Calculated properties

At the HISS level, tetragonal BeHgGeS4 in I-4 (remark: doubtful) shows a m_h* (harmonic average over directions) of 0.462 m₀.
According to DFT-PBEsol, LiZrIrGe in F-43m has a calculated minimum direct band gap of 2.035 eV.
According to DFT-HSE06, Sc2Au4Cu2B in I4/mmm has a minimum optical phonon frequency ω_min at the Γ point (imaginary modes negative) of -37.72 cm⁻¹.
At the DFT-r2SCAN level, hexagonal Mo2GaC in P-6m2 shows a formation enthalpy of -0.09 eV/atom.
According to DFT-HSE06, monoclinic CaCu2SiSe2Te2 in C2 has a formation enthalpy of -0.66 eV/atom.
At the DFT-PBEsol level, monoclinic PbSiGe2 in C2/m shows a DOS within ~0.2 eV of E_F of 0.090 states/eV per atom, a modulus of rigidity (Hill average) of 30.79 GPa, a VRH Young's modulus of 77.94 GPa, a Poisson's ratio from the Hill-averaged bulk and shear moduli of 0.266, a longitudinal acoustic velocity (polycrystalline average) of 3.981 km s⁻¹ and a transverse sound velocity v_t of the polycrystalline aggregate of 2.248 km s⁻¹.
At the DFT-r2SCAN level, rhombohedral ordered Hg0.75Cd0.25Se in R3m shows a minimum optical phonon frequency ω_min at the Γ point (imaginary modes negative) of 18.32 cm⁻¹.
At the DFT-PBEsol level, monoclinic ordered CaAl1.5In0.5O4 in Pm shows a transverse sound velocity v_t of the polycrystalline aggregate of 4.124 km s⁻¹ and a Debye characteristic temperature from elastic data of 611.6 K.